r²SCAN gives Eu2HoTaO6 (space group No. 14) (at T = 600 K) a median heat-carrier MFP of 16 nm, a median v_g of heat-carrying phonons of 2.4 km s⁻¹ and a median lifetime of the phonons responsible for heat conduction of 6.0 ps.

r2SCAN+U gives CaNiP2O7 (space group No. 2) (at T = 300 K) a 50% thermal conductivity accumulation frequency at 100 nm grain size of 98 cm⁻¹ and a 90% thermal conductivity accumulation frequency at 100 nm grain size of 297 cm⁻¹.